NaSrGaF6 (P212121) / HSE / theoretical energy band gap 8.58 eV
ordered Zr0.5Ti1.5As (I4mm) / r2SCAN+rVV10 / formation energy from the elements -1.02 eV atom⁻¹
CrTiNbO6 (P42nm) / r2SCAN+U with the gap of HSE06, with independent particles / 365 nm k value of the film 0.02 / n (film, λ = 365 nm) 2.77
Ti5ON4 (I4/m), (001) surface / r²SCAN / surface energy γ 1.39 J m-2
BeCdSn2P4 (I-4) / r²SCAN / formation energy from the elements -0.21 eV atom⁻¹
Er3Ni6Sn5 (Immm) / anisotropic Eliashberg theory in r2SCAN / anisotropic Eliashberg Tc (r2SCAN) 0.6 K
ZnSc2O4 spinel / an optimally tuned hybrid (PBE-based, with a spin-orbit correction) / min. direct gap minus Eg (optimally tuned hybrid DFT) 0.00 eV
ThAgSn2 (P4/mmm), (1 0 0) slab / r²SCAN / surface energy γ 0.89 J m-2
TaWMo (Fmm2), (113) surface / r²SCAN / surface energy γ 3.11 J m-2
ScZr3O (Pm-3m), (100) surface / r²SCAN / surface energy γ 1.45 J m-2
NO3Cl (P212121) / r2SCAN+D4 / highest Γ-point phonon frequency without LO–TO splitting 1741 cm^-1 / position of the strongest Raman peak 464 cm^-1 / area of the dominant Raman line normalised to that of the whole spectrum 24 %
TaAu3 (Pm-3m) / r²SCAN / atomic volume 17.8 Å³ per atom
NiRhGe4 (P4/mmm), (1 0 1) slab, ISPIN = 1 / r²SCAN / surface energy γ 0.78 J m-2
BaMg2Sb2 (P-3m1) / HSE / largest eigenvalue of the κl tensor at 300 K (HSE06 + BTE) 6.27 W/(m·K)
Ba3Fe2O5 (Immm), element: Fe / PBEsol+U+V / mean Hubbard parameter U from linear-response calculations 6.99 eV / average metal–ligand intersite Hubbard V from linear response 1.12 eV / fraction of d character at the top of the valence band in PBEsol+U+V 19 %
RbCu3Se2 (P-3m1), (10-12) slab / r²SCAN / surface energy γ 0.32 J m-2